Calculated properties

- MgVO3 (Cmcm), +0.8% biaxial strain in the (100) plane: mBJ total magnetic moment per atom 0.20 μB per atom
- CdSnBr6 (R-3): DFT-PBEsol enthalpy of formation -0.83 eV/atom
- MgScGa6 (P4/mmm): SOGGA11 enthalpy of formation -0.27 eV/atom
- ordered Rb0.5Li0.5HBrCl (C2): DFT-PBEsol average volume per atom 24.8 Å^3/atom